Simulation summary

compound	space group	case	functional	remark	highest optical phonon frequency at Γ [cm-1]
Fe$_{2}$NiPd	Cmmm, #65	on the lattice of Fe2PtPd	PET-OMat-S (machine-learned potential)	without LO-TO splitting	249
ZrTiTe4	P2/m	+1.8% shear strain between [010] and [100]	rVV10	without LO-TO splitting	230
In$_{2}$Al$_{5}$As$_{4}$Bi$_{3}$	R3m, #160	-	DFT-PBEsol	without LO-TO splitting	350
Sn$_{3}$Ge$_{2}$C	I$\bar{4}$m2, #119	-1% uniaxial strain along [001]	PET-OMAD-S (machine-learned potential)	without LO-TO splitting	447